Calculated properties

1. Mg at the Σ9 (114)[1-10] symmetric tilt grain boundary in bcc Mo, substituting for Mo 2.9 Å from the boundary plane, one solute atom per 0.84 nm²: DFT (r2SCAN) (remark: this method missed its lab check) segregation energy relative to a substitutional site in bulk Mo (negative = favorable segregation) 0.00 eV
2. Re at the Mo(110)/α-Al2O3(0001) coincidence interface with Al-terminated α-Al2O3, substituting on the most open Mo site, one solute atom per 0.77 nm², matched at 11:4 surface cells, rotated by 7.1°, Al2O3 strained by 2.4% and -3.9%: DFT (r2SCAN) (remark: not checked against measurements; an idealized interface, with no sites tried inside the Al2O3; the cell's two interfaces act on each other across the thin layer) segregation energy relative to a substitutional site in bulk Mo (negative = favorable segregation) -0.11 eV
3. Cl at the Mo/TiN coincidence phase boundary, (110) plane of Mo against the N-terminated (111) plane of TiN, 1 solute per 0.98 nm², 14:13 surface unit cell match, twist angle 0.8°, TiN strain 0.2% and -2.7%: DFT (r2SCAN) (remark: not checked against measurements; an idealized interface, with no sites tried inside the TiN) solute binding energy at the most stable site relative to a substitutional site in bulk Mo, negative if bound -1.74 eV
4. Ti at the Mo(110)/β-Si3N4(0001) coincidence interface, solute replacing Mo, d = 1.0 Å from the interface plane, solute density 1/1.05 nm⁻², coincidence cell 15:2, twist 19.5°, ε(Si3N4) = 3.6%, 1.5%: DFT (r2SCAN) (remark: not checked against measurements; an idealized interface, with no sites tried inside the Si3N4) segregation energy relative to a substitutional site in bulk Mo (negative = favorable segregation) -0.36 eV